{"formula": "HfO2 (Pca2₁) doped with Ce at 12.5% of the cation sublattice", "case": "clamped to the polar phase's (001) plane at +2% biaxial strain, in its own lowest orientation, one quasi-random Hf28Ce4O64 cell", "xc": "r2SCAN+rVV10", "effective coordination number of Ce": 6.7, "mean bond length of Ce [Å]": 2.280, "effective coordination number of Hf": 6.6, "mean bond length of Hf [Å]": 2.142, "effective coordination number of O": 3.3, "mean bond length of O [Å]": 2.153}